## amorphous-phase InGaZnO₄, O atom (neighbours Ga at 1.90 Å (which has 4 O), In at 2.12 Å (5 O), In at 2.30 Å (5 O), In at 2.59 Å (6 O); 3.93 Å from the defect) at an O vacancy (charge +2; the missing O was bonded to 1 In, 1 Ga and 1 Zn; nearest metals In at 2.2 Å, Ga at 2.4 Å, Zn at 2.7 Å, Zn at 2.8 Å and In at 3.2 Å)
LAK with a full core hole on r2SCAN geometries results
remark: such values missed their lab check; a learned potential made the glass
defect-induced shift of the same atom's O K-edge onset: 0.26 eV
O K-edge XAS centroid shift vs. the same atom in the defect-free structure: -0.58 eV

## alpha-quartz SiO₂ in P3₂21, point defect Auᵢ, charge 0, spin 1/2, about C1 symmetry, nucleus: O with 2 Si at 1.62 to 1.63 Å, 2.65 Å from the atom with the most spin
HSE06 results
remark: this charge is never the stable one
Fermi contact hyperfine coupling a_iso of ¹⁷O: -17.5 MHz
oxygen-17 anisotropic hyperfine constant b, defined by A∥ = a + 2b: -2.22 MHz
oxygen-17 quadrupole coupling constant (QCC): -5.57 MHz
electric field gradient asymmetry parameter: 0.26
Voronoi atomic spin population ρ: 0.021 electrons
s contribution to the site's PAW-sphere spin magnetisation: 0.002 electrons